a shorted capacitor of wurtzite Al0.67Sc0.33N (0001) between Ti-ended TiN(111) electrodes, 8 cation planes thick, ordered alloy with zigzag chains of the rarer cation, rock-salt TiN strained to fit the film, abrupt single-domain model, with Pt in place of the metal of the electrode's first plane at its top interface, polarized toward the top interface by TASK on r2SCAN+rVV10 geometries (remark: not checked against measurements; the electrode is strained by up to 5.6%; an electrode reconstructed) => out-of-plane electric field in the film (negative if it opposes the polarization) 10.5 MV/cm
polar Pca2_1 Hf₀.₅Zr₀.₅O₂(001) slab between two RuAl(110) electrodes held at the same potential, 8 cation planes thick, ordered alloy, CsCl-type RuAl strained to fit the film, abrupt single-domain model, polarization counted from cubic fluorite, with 1/2 H added for each outermost cation at its top interface, polarized away from the top interface by r2SCAN+rVV10 (remark: not checked against measurements) => out-of-plane electric field in the film (negative if it opposes the polarization) 1.2 MV/cm
a shorted capacitor of polar (Pca21) Hf0.5Zr0.5O2 (001) between W(110) electrodes, 8 cation planes thick, ordered alloy, bcc W strained to fit the film, abrupt single-domain model, polarization counted from cubic fluorite, with 1/2 O removed for each outermost cation at its top interface, polarized toward the top interface by RPBE on r2SCAN+rVV10 geometries (remark: not checked against measurements) => out-of-plane electric field in the film (negative if it opposes the polarization) -1.7 MV/cm